Computed values

We ran SCAN on Pt2NiPdSi4 (space group Pm) (remark: doubtful: it includes the strain energy of another functional's geometry) and found that its energy of mixing ΔE_mix (reference states: PtNiSi2 and PtPdSi2, both in space group Pm) is 2.831 meV/atom.